Simulation summary

Zr$_{5}$S$_{2}$ in C2/c | DFT (r2SCAN) | bulk modulus: 125 GPa